DFT results

crystal & space group & case & theory & result \\
\hline
SnSi$_2$ & C2/m, #12 & uniaxially strained by +2% along [001] & MACE-MPA-0 (machine-learned potential) & volume per atom 25 Å3/atom \\
WC-type TaC & P-6m2 & - & BLYP & density of states N(E) averaged over approximately E$_F$ ± 0.2 eV 0.853 states/eV per atom; mean magnitude of the group velocity on the Fermi surface 3.555 10⁵ m/s \\